Simulation summary

According to r2SCAN, Y2Mg2Cu [Ibam] has an interband ε2 (0.5 eV) of 86, an interband ε2 (0.75 eV) of 56, an interband ε2 (1 eV) of 42, an interband ε2 (1.25 eV) of 38, an interband ε2 (1.5 eV) of 29 and an interband ε2 (2 eV) of 18.
According to r2SCAN, Y4RuIr3 [I4/mmm] has a colour CIELAB (L*) of 75, a colour CIELAB (a*) of 7, a colour CIELAB (b*) of 18 and a colour CIELAB (C*) of 19.
According to r2SCAN, La3Zn9Al2 [Immm] has an electrons per atom (filled shells, La 5d) of 3.0, a band centre from the Fermi level (filled shells, La 5d) of -2.13 eV, an electrons per atom (filled shells, La 4f) of 0.2, a band centre from the Fermi level (filled shells, La 4f) of -1.45 eV, an electrons per atom (filled shells, Zn 3d) of 9.9 and a band centre from the Fermi level (filled shells, Zn 3d) of -7.45 eV.
At the r2SCAN level, Co3Zn10 [Fmm2] shows a states at the Fermi level of 0.31 per eV per atom.